r2SCAN predicts that Hf5ZrC2P2 in Amm2 has a longest C bond length in the first coordination shell of 2.298 Å.